First-principles data

At the ωB97M-V/C-PCM//B3LYP-D4 level, Sn–O bond cleavage in Sn(OH)-OSnOH (a cluster model of SnO) by HCl in aqueous solution (3 additional explicit water molecules, 1 M preassociated etchant, incoming ligand binds to the metal first) (remark: this method missed its lab check; no saddle was found, so a constrained structure stands in for it; includes the metal's uptake of water; the metal may hold too few waters; forms with a further bridge, which can be much lower, were left out) shows a Gibbs free energy of TS2 (Sn–O bond cleavage) relative to the separated reactants at 25 °C of -124.5 kJ/mol.
According to ωB97M-V/C-PCM//B3LYP-D4, the Si-O bond cleavage of cluster Si(C6H5)(OH)2-OSiH3 (modelling a low-k film or a silane monolayer) by aqueous HF (3 extra explicit H2O, [etchant] = 1 M, associative pathway) (remark: this method missed its lab check; in ωB97M-V/SMD it lies below a neighboring minimum, so is no barrier from that side) has a TS2 free energy referenced to the free reactants (H-transfer step, T = 25 °C) of 43.2 kJ/mol.
According to r2SCAN-D4/SMD//B3LYP-D4, Si–N hydrolysis at Si(NH2)2-NH in cyclic Si(NH2)2NH(SiH2NH) (silicon nitride cluster model, aq, H3PO4-assisted) (3 extra explicit H2O, [etchant] = 1 M, associative pathway) (remark: this method missed its lab check; in ωB97M-V/SMD it lies below a neighboring minimum, so is no barrier from that side) has a TS2 free energy referenced to the free reactants (H-transfer step, T = 25 °C) of -24.0 kJ/mol, a G_rel of the 4th TS (H transfer, 25 °C, zero at separated reactants) of -75.4 kJ/mol and a Gibbs energy change from the isolated reactants to the fifth transition state (H transfer) at 25 °C of -95.0 kJ/mol.
At the r2SCAN-D4/SMD//B3LYP-D4 level, Si-O bond rupture in the Si(C6H5)(OH)2-OSiH3 model cluster by HF2⁻(aq), representing a low-k film or a silane monolayer (3 extra explicit H2O, [etchant] = 1 M, associative pathway) (remark: this method missed its lab check; in ωB97M-V/SMD it lies below a neighboring minimum, so is no barrier from that side) shows a TS2 free energy referenced to the free reactants (H-transfer step, T = 25 °C) of 27.3 kJ/mol.
According to ωB97M-V/C-PCM//B3LYP-D4, the aqueous oxidation of the Si-H bond of Si-H at a corner of a ten-atom cage cut from silicon and capped with H, as on a (111) face (a cluster model of silicon) by H2O2 with NH3 (microsolvated by 3 additional waters, 1 M etchant with its components preassociated, oxidation via a stepwise route) (remark: this method missed its lab check; probably too high, as this functional overestimates saddles with a long O-O bond) has a Gibbs free energy of TS2 (H–O formation, Si–H and O–O cleavage, H transfer) relative to the separated reactants at 25 °C of 124.6 kJ/mol.
According to ωB97M-V/SMD//B3LYP-D4, the oxidative attack of HO2⁻ on the Si-C bond of Si(OSiH3)(OH)2-CH3 (a low-k organosilicate cluster model) in aqueous solution (with 3 extra water molecules treated explicitly, 1 mol L⁻¹ etchant, oxidation via a multistep mechanism) (remark: this method missed its lab check; probably too high, as this functional overestimates saddles with a long O-O bond) has a ΔG of TS2 relative to the separated reactants (C–O formation, Si–C and O–O cleavage, H transfer, 25 °C) of 119.4 kJ/mol.
At the ωB97M-V/C-PCM//B3LYP-D4 level, HF2⁻-mediated Si–Ge bond scission in the SiGe model cluster Si(SiH3)2(OH)-GeH3 in water (3 extra explicit H2O, [etchant] = 1 M, associative pathway) (remark: this method missed its lab check; no saddle was found, so a constrained structure stands in for it; in ωB97M-V/SMD it lies below a neighboring minimum, so is no barrier from that side) shows a Gibbs free energy of TS2 (Si–Ge bond cleavage) relative to the separated reactants at 25 °C of 43.4 kJ/mol.
At the ωB97M-V/C-PCM//B3LYP-D4 level, Si-Br acid hydrolysis of Si(SiH3)3-Br with H3O⁺ (halogen-etched Si cluster model, aqueous) (2 extra explicit H2O, [etchant] = 1 M, associative pathway) (remark: this method missed its lab check; no saddle was found, so a constrained structure stands in for it; probably too high, as the hydronium must stay beside the bond) shows a Gibbs free energy of TS2 (Si–Br bond cleavage) relative to the separated reactants at 25 °C of 89.9 kJ/mol.
At the ωB97M-V/C-PCM//B3LYP-D4 level, the aqueous cleavage of the Si-O bond of Si(CH2CH2CF3)(OH)2-OSiH3 (a cluster model of a low-k film or a silane's monolayer) by H3PO4 (3 further explicit waters, etchant at 1 mol/L, associative path) (remark: this method missed its lab check; in ωB97M-V/SMD it lies below a neighboring minimum, so is no barrier from that side) shows a Gibbs free energy of TS2 (Si–O bond cleavage) relative to the separated reactants at 25 °C of 63.4 kJ/mol.
At the r2SCAN-D4/SMD//B3LYP-D4 level, water-induced rupture of the Ge–Ge bond in the model germanium cluster Ge(GeH3)3-GeH3 with the aid of H3PO4 in aqueous medium (3 extra explicit H2O, [etchant] = 1 M, direct route, no adduct) (remark: this method missed its lab check; in ωB97M-V/SMD it lies below a neighboring minimum, so is no barrier from that side) shows a TS2 free energy referenced to the free reactants (H-transfer step, T = 25 °C) of 150.6 kJ/mol.
According to PBE0-D3(BJ)/SMD//B3LYP-D4, In–P oxidation by H2O2(aq) in InP modeled as the In(OH)2(H2O)-PH2 cluster (with 3 extra water molecules treated explicitly, 1 mol L⁻¹ etchant, oxidation via a multistep mechanism) (remark: this method missed its lab check; includes the metal's uptake of water; the metal may hold too few waters) has a G_rel(TS2) at 25 °C (In–O bond making, isolated reactants = 0) of -304.6 kJ/mol, a Gibbs energy of the second intermediate relative to the separated reactants (with the bond whole and a new group other than water on the metal after the oxidant has split, 25 °C) of -325.2 kJ/mol and a Gibbs free energy at 25 °C of the 3rd activated complex (In-O bond making plus 2 hydrogen transfers) minus that of the isolated reactants of -288.9 kJ/mol.
According to ωB97M-V/SMD//B3LYP-D4, the aqueous SiH2(SiH3)–Br + F⁻ reaction (Si–Br scission, cluster model of Si after halogen etching) (3 extra explicit H2O, [etchant] = 1 M, associative pathway) (remark: this method missed its lab check; no saddle was found, so a constrained structure stands in for it) has a Gibbs free energy of TS2 (Si–Br bond cleavage) relative to the separated reactants at 25 °C of -34.5 kJ/mol.
According to DLPNO-CCSD(T)/CBS//B3LYP-D4 plus ωB97M-V/SMD solvation, the aqueous cleavage of the Si-H bond of SiH(SiH3)2-H (a cluster model of silicon) by HF2⁻ (1 further explicit water, etchant at 1 mol/L, associative path) (remark: this method missed its lab check; no saddle was found, so a constrained structure stands in for it; with so few waters the separated reactants lie too high, so the etchant seems too reactive) has a ΔG(TS2, Si–H cleavage + H transfer) vs. separated reactants at 25 °C of 92.4 kJ/mol.
At the ωB97M-V/C-PCM//B3LYP-D4 level, the aqueous cleavage of the Ge-O bond of Ge(GeH3)3-OH (a cluster model of germanium) by acid hydrolysis with H3O⁺ (3 extra explicit H2O, [etchant] = 1 M, associative pathway) (remark: this method missed its lab check; the vibrations don't confirm a saddle) shows a G(TS2) − G(separated reactants) for Ge–O bond breaking with H transfer at 25 °C of 36.5 kJ/mol.
At the ωB97M-V/C-PCM//B3LYP-D4 level, the reaction of the F⁻ anion with SiH2F–GeH3 (model compound for SiGe) that cleaves the Si–Ge linkage in water (3 extra explicit H2O, [etchant] = 1 M, associative pathway) (remark: this method missed its lab check) shows a Gibbs free energy of TS2 (Si–Ge bond cleavage) relative to the separated reactants at 25 °C of 25.8 kJ/mol and a second-intermediate free energy referenced to the free reactants (bond broken, entering group bonded to the centre, 25 °C) of 17.0 kJ/mol.
At the PBE0-D3(BJ)/SMD//B3LYP-D4 level, the aqueous cleavage of the Sn-O bond of Sn(OH)F2-OSn(OH)3 (a cluster model of SnO2) by H2O2 (keeping its O-O bond) (3 further explicit waters, etchant at 1 mol/L, a path on which the metal first binds the new group) (remark: this method missed its lab check; no saddle was found, so a constrained structure stands in for it; includes the metal's uptake of water; the metal may hold too few waters; forms with a further bridge, which can be much lower, were left out) shows a G(TS2) − G(separated reactants) for Sn–O bond breaking with H transfer at 25 °C of -61.3 kJ/mol.
At the LC-ωPBE-D3(BJ)/SMD//B3LYP-D4 level, water attack on cluster-modeled SiO2 (Si(OH)2F-OSiH3) with Si-O bond rupture in aqueous solution (associative mechanism, in pure water, 6 extra water molecules treated explicitly) (remark: this method missed its lab check; in ωB97M-V/SMD it lies below a neighboring minimum, so is no barrier from that side) shows a TS2 free energy referenced to the free reactants (H-transfer step, T = 25 °C) of 35.4 kJ/mol, a free energy of the third activated complex (H transfer) relative to the sum of the individual reactant free energies at 25 °C of 43.3 kJ/mol and a TS4 Gibbs energy ΔG referenced to the separate reactants at 25 °C (Si–O bond rupture) of 48.3 kJ/mol.
According to DLPNO-CCSD(T)/CBS//B3LYP-D4 plus ωB97M-V/SMD solvation, Si–H bond scission by F⁻(aq) in the silicon model cluster SiH(SiH3)2–H (no added explicit waters, c(etchant) = 1 mol dm⁻³, via an associative pathway) (remark: this method missed its lab check; no saddle was found, so a constrained structure stands in for it; in ωB97M-V/SMD it lies below a neighboring minimum, so is no barrier from that side; with so few waters the separated reactants lie too high, so the etchant seems too reactive) has a Gibbs free energy of TS2 (Si–H bond cleavage) relative to the separated reactants at 25 °C of 61.5 kJ/mol.